compound  system  functional  remark  result
the aqueous oxidation of the Ge-Ge bond of Ge(OH)3-GeH3 (a cluster model of germanium) by peracetic acid with HF  3 further explicit waters, etchant at 1 mol/L, its parts already together, multistep oxidation  ωB97M-V/C-PCM//B3LYP-D4  this method missed its lab check; the change with temperature is unreliable; ωB97M-V's barriers for Ge and SiGe are far above those from measured etch rates  log10 of the Eyring rate constant per bond (s⁻¹) at 80 °C and 1 M preassociated etchant -2.4
wet-etch step in which HF in water breaks the Ta-O bond of the Ta2O5 cluster model TaO(OH)2-OTaO(OH)2  1 further explicit water, [etchant] = 1 M, path with the metal binding the incoming group first  ωB97M-V/C-PCM//B3LYP-D4  this method missed its lab check; the change with temperature is unreliable; the metal has fewer neighbors than in many solids, so may react far more easily than its film; the metal may hold too few waters; ωB97M-V's barriers on metals are below measured ones; forms with a further bridge, which can be much lower, were left out  decadic logarithm of the Eyring–Polanyi rate per bond in s⁻¹ at 80 °C with etchant at 1 mol dm⁻³ 1.1
B–O bond breaking by OH⁻(aq) in the B(OH)2-OSi(OH)3 cluster model of borosilicate glass  1 M etchant, 4 more waters treated explicitly, associative channel  r2SCAN-D4/SMD//B3LYP-D4  this method missed its lab check; the change with temperature is unreliable  decadic logarithm of the Eyring–Polanyi rate per bond in s⁻¹ at 80 °C with etchant at 1 mol dm⁻³ 7.1
the aqueous oxidation of the Ge-Ge bond of Ge(OGeH3)2(GeH3)-GeH3 (a cluster model of germanium under its native oxide) by H2O2  3 further explicit waters, etchant at 1 mol/L, multistep oxidation  PBE0-D3(BJ)/SMD//B3LYP-D4  this method missed its lab check; the change with temperature is unreliable; ωB97M-V's barriers for Ge and SiGe are far above those from measured etch rates  decadic logarithm of the Eyring–Polanyi rate per bond in s⁻¹ at 80 °C with etchant at 1 mol dm⁻³ -6.6